Computed values

pristine Ge(100) in the p(2×2) buckled-dimer reconstruction after an uptake of 6.3 HF nm⁻², recoil ejection of HF from the surface, 1.28 nm² cell at 0 K, HF (no covalent bonds to the surface, F highest) kicked as a whole along the outward normal by DFT (r2SCAN) => F–H distance inside the group before the recoil kick 0.98 Å, H-F distance at its nearest contact with the surface (before the kick) 1.46 Å, sum of Bader charges over the group's atoms prior to recoil 0.00 e, QTAIM charge of the kicked F atom prior to the kick -0.79 e